Σ3 [1-10] (33-2)_1/(-1 -1 14)_2 asymmetric tilt boundary in a bcc Ta bicrystal by DFT-r2SCAN (remark: not checked against measurements) => work of separation to the crystal's plain, relaxed faces 4.89 J/m², work of cleaving the perfect crystal on the boundary's planes 5.69 J/m²